Calculated properties

crystal & case & theory & remark & result \\
\hline
N on O's site near the interface of amorphous Al2O3 on amorphous InGa3Zn2O8 & 2.5 Å into the amorphous InGa3Zn2O8 from interface 1 & HISS & one site in one model; a metastable level in HSE06; includes a wider rearrangement of the stack; an unsure charge correction; the same calculation in HSE06 missed its lab check & thermodynamic transition level ε(+3/+2) relative to the valence band maximum of amorphous InGa3Zn2O8 2.47 eV \\
interstitial O near the interface of amorphous HfO2 on amorphous InGa3Zn2O8 & 3.1 Å into the amorphous HfO2 from interface 1, bonded to 1 Hf + 2 O at charge +2, bonded to 4 Hf at charge -2 & TASK & one site in one model; one charge is only metastable; the glass itself may hold the carrier; the defect moves or rebonds away from this site; its depth differs with its charge; the same calculation in HSE06 missed its lab check & thermodynamic transition level ε(+2/+1) relative to the valence band maximum of amorphous InGa3Zn2O8 0.35 eV \\